At the r²SCAN level, the cesium barium tin iodide Cs12BaSn5I12 (space group P3m1) (wavelength: 555, thickness: 200) shows a minimum ħω_p over polarizations of 0.00 eV, a principal plasma energy ratio ħω_p,mid/ħω_p,max of 1, a reflectance R at λ = 555 nm of 18 %, a Q_LSP (−ε′/ε″) at 555 nm of 0.00, a color coordinate L* of 49 and an a* of 0.00.
At the r²SCAN level, the copper aluminum titanium sulfide Cu5Al9TiS20 (space group R-3m) (wavelength: 555, thickness: 200) shows a minimum ħω_p over polarizations of 1.92 eV, a principal plasma energy ratio ħω_p,mid/ħω_p,max of 1, a reflectance R at λ = 555 nm of 13 %, a Q_LSP (−ε′/ε″) at 555 nm of 0.00, a color coordinate L* of 42 and an a* of -3.
According to r2SCAN+rVV10, ZnB4N4 (space group P-6m2) has a minimum ħω_p over polarizations of 0.01 eV, a principal plasma energy ratio ħω_p,mid/ħω_p,max of 1, an α_sol (flat surface) of 68 %, a daylight transmittance at a film thickness of 10 nm of 90 %, a Q_LSP (−ε′/ε″) at 1550 nm of 1.90 and a reflectance R at λ = 1550 nm of 83 %.
According to r2SCAN+rVV10, the aluminum titanium nitride AlTiN2 (space group R-3m) has a minimum ħω_p over polarizations of 3.28 eV, a principal plasma energy ratio ħω_p,mid/ħω_p,max of 1, an α_sol (flat surface) of 49 %, a daylight transmittance at a film thickness of 10 nm of 90 %, a Q_LSP (−ε′/ε″) at 633 nm of 0.00 and a reflectance R at λ = 633 nm of 50 %.
At the r²SCAN level, BaInNb2O6 (space group Fm-3m) (wavelength: 633, thickness: 10) shows a minimum ħω_p over polarizations of 3.76 eV, a principal plasma energy ratio ħω_p,mid/ħω_p,max of 1, an optical transmission window width above the lowest-energy plasmon of 0.79 eV, a reflectance R at λ = 633 nm of 9 %, a Q_LSP (−ε′/ε″) at 633 nm of 0.00 and a color coordinate L* of 44.
At the r²SCAN level, Tb12P3Se10 (space group R3) (wavelength: 555, thickness: 200) shows a minimum ħω_p over polarizations of 3.07 eV, a principal plasma energy ratio ħω_p,mid/ħω_p,max of 0.85, an optical transmission window width above the lowest-energy plasmon of 0.00 eV, a reflectance R at λ = 555 nm of 8 %, a Q_LSP (−ε′/ε″) at 555 nm of 0.00 and a color coordinate L* of 39.
According to r²SCAN, Nd14Cu2P6S7 (space group R-3m) has a minimum ħω_p over polarizations of 2.67 eV, a principal plasma energy ratio ħω_p,mid/ħω_p,max of 1, an α_sol (flat surface) of 51 %, a daylight transmittance at a film thickness of 10 nm of 75 %, a Q_LSP (−ε′/ε″) at 633 nm of 0.00 and a reflectance R at λ = 633 nm of 8 %.
At the r²SCAN level, the calcium thulium magnesium sulfide CaTm5MgS8 (space group Immm) shows a minimum ħω_p over polarizations of 4.14 eV, a principal plasma energy ratio ħω_p,mid/ħω_p,max of 0.98, an α_sol (flat surface) of 54 %, a daylight transmittance at a film thickness of 200 nm of 10 %, a Q_LSP (−ε′/ε″) at 555 nm of 0.00 and a reflectance R at λ = 555 nm of 7 %.
At the GGA-PBEsol level, HfN (space group P63/mmc) (wavelength: 633, thickness: 10) shows a minimum ħω_p over polarizations of 3.81 eV, a principal plasma energy ratio ħω_p,mid/ħω_p,max of 0.72, an optical transmission window width above the lowest-energy plasmon of 0.00 eV, a reflectance R at λ = 633 nm of 80 %, a Q_LSP (−ε′/ε″) at 633 nm of 1.59 and a color coordinate L* of 90.
At the r²SCAN level, the barium bismuth oxide Ba5Bi6O18 (space group P1) shows a minimum ħω_p over polarizations of 0.18 eV, a principal plasma energy ratio ħω_p,mid/ħω_p,max of 1, an α_sol (flat surface) of 72 %, a daylight transmittance at a film thickness of 10 nm of 80 %, a Q_LSP (−ε′/ε″) at 633 nm of 0.00 and a reflectance R at λ = 633 nm of 12 %.
At the r²SCAN level, Sr3LaCu2Al2O10 (space group P21) (wavelength: 555, thickness: 200) shows a minimum ħω_p over polarizations of 0.39 eV, a principal plasma energy ratio ħω_p,mid/ħω_p,max of 0.97, a reflectance R at λ = 555 nm of 9 %, a Q_LSP (−ε′/ε″) at 555 nm of 0.00, a color coordinate L* of 37 and an a* of -3.
According to r²SCAN, the calcium erbium oxide Ca3ErO4 (space group Pm-3m) has a minimum ħω_p over polarizations of 4.23 eV, a principal plasma energy ratio ħω_p,mid/ħω_p,max of 1, an α_sol (flat surface) of 41 %, a daylight transmittance at a film thickness of 10 nm of 95 %, a Q_LSP (−ε′/ε″) at 633 nm of 2.45 and a reflectance R at λ = 633 nm of 69 %.
According to r²SCAN, the magnesium niobium oxide MgNbO3 (space group R3c) has a minimum ħω_p over polarizations of 1.35 eV, a principal plasma energy ratio ħω_p,mid/ħω_p,max of 0.70, an α_sol (flat surface) of 57 %, a daylight transmittance at a film thickness of 10 nm of 99 %, a Q_LSP (−ε′/ε″) at 633 nm of 0.00 and a reflectance R at λ = 633 nm of 26 %.
At the r²SCAN level, the cesium aluminum oxide Cs8AlO4 (space group I-42m) (wavelength: 555, thickness: 200) shows a minimum ħω_p over polarizations of 1.25 eV, a principal plasma energy ratio ħω_p,mid/ħω_p,max of 0.55, an optical transmission window width above the lowest-energy plasmon of 3.61 eV, a reflectance R at λ = 555 nm of 2 %, a Q_LSP (−ε′/ε″) at 555 nm of 0.00 and a color coordinate L* of 13.
According to r²SCAN, the calcium yttrium hafnium nitride CaYHf2N4 (space group P2/m) has a minimum ħω_p over polarizations of 4.72 eV, a principal plasma energy ratio ħω_p,mid/ħω_p,max of 1, an α_sol (flat surface) of 49 %, a daylight transmittance at a film thickness of 10 nm of 94 %, a Q_LSP (−ε′/ε″) at 633 nm of 0.00 and a reflectance R at λ = 633 nm of 3 %.
According to r2SCAN+rVV10, the scandium zirconium nitride Sc2ZrN3 (space group Immm) has a minimum ħω_p over polarizations of 5.51 eV, a principal plasma energy ratio ħω_p,mid/ħω_p,max of 1, an α_sol (flat surface) of 40 %, a daylight transmittance at a film thickness of 10 nm of 94 %, a Q_LSP (−ε′/ε″) at 633 nm of 1.32 and a reflectance R at λ = 633 nm of 53 %.
According to r2SCAN+rVV10, CaY3Te3I2 (space group R3m) has a minimum ħω_p over polarizations of 0.20 eV, a principal plasma energy ratio ħω_p,mid/ħω_p,max of 1, an α_sol (flat surface) of 60 %, a daylight transmittance at a film thickness of 200 nm of 5 %, a Q_LSP (−ε′/ε″) at 555 nm of 0.00 and a reflectance R at λ = 555 nm of 16 %.
According to r²SCAN, Ti2O2N (space group C2/c) has a minimum ħω_p over polarizations of 2.53 eV, a principal plasma energy ratio ħω_p,mid/ħω_p,max of 0.72, an α_sol (flat surface) of 65 %, a daylight transmittance at a film thickness of 200 nm of 1 %, a Q_LSP (−ε′/ε″) at 555 nm of 0.00 and a reflectance R at λ = 555 nm of 23 %.
According to r²SCAN, Cu13Al2SnS16 (space group I-42m) has a minimum ħω_p over polarizations of 2.67 eV, a principal plasma energy ratio ħω_p,mid/ħω_p,max of 0.99, an α_sol (flat surface) of 51 %, a daylight transmittance at a film thickness of 200 nm of 8 %, a Q_LSP (−ε′/ε″) at 555 nm of 0.00 and a reflectance R at λ = 555 nm of 6 %.
At the r²SCAN level, Li2ZnGa (space group F-43m) shows a minimum ħω_p over polarizations of 7.39 eV, a principal plasma energy ratio ħω_p,mid/ħω_p,max of 1, an α_sol (flat surface) of 27 %, a daylight transmittance at a film thickness of 10 nm of 83 %, a Q_LSP (−ε′/ε″) at 633 nm of 3.85 and a reflectance R at λ = 633 nm of 84 %.
At the r²SCAN level, SrCaNi2H6 (space group P4/mmm) shows a minimum ħω_p over polarizations of 4.88 eV, a principal plasma energy ratio ħω_p,mid/ħω_p,max of 1, an α_sol (flat surface) of 42 %, a daylight transmittance at a film thickness of 200 nm of 4 %, a Q_LSP (−ε′/ε″) at 555 nm of 0.00 and a reflectance R at λ = 555 nm of 14 %.
At the r²SCAN level, the neodymium bismuth oxide Nd2BiO2 (space group I4/mmm) shows a minimum ħω_p over polarizations of 0.22 eV, a principal plasma energy ratio ħω_p,mid/ħω_p,max of 1, an α_sol (flat surface) of 49 %, a daylight transmittance at a film thickness of 10 nm of 94 %, a Q_LSP (−ε′/ε″) at 633 nm of 0.00 and a reflectance R at λ = 633 nm of 57 %.
According to r2SCAN+rVV10, the copper hafnium sulfide CuHf4S8 (space group F-43m) has a minimum ħω_p over polarizations of 2.66 eV, a principal plasma energy ratio ħω_p,mid/ħω_p,max of 1, an α_sol (flat surface) of 70 %, a daylight transmittance at a film thickness of 200 nm of 5 %, a Q_LSP (−ε′/ε″) at 555 nm of 0.00 and a reflectance R at λ = 555 nm of 38 %.